Ti6C2N in No. 136 was studied in r2SCAN, where its compression modulus equals 202 GPa. LuRh in No. 221 was studied in r2SCAN, where its compression modulus equals 135 GPa. Within r²SCAN+U+rVV10, SnTe5 in No. 10 is found to have a compression modulus of 39 GPa. BaMnTeO6 in P-31c was studied in r2SCAN, where its compression modulus equals 104 GPa. Sn3GeTe4 in R3m was studied in r²SCAN+rVV10, where its compression modulus equals 37 GPa. Ga5As3S3 in No. 25 was studied in r²SCAN+rVV10, where its compression modulus equals 54 GPa. LiPd8Sb2 in No. 71 was studied in r2SCAN, where its compression modulus equals 136 GPa. SrHf(BO3)2 in No. 148 was studied in r2SCAN, where its compression modulus equals 112 GPa.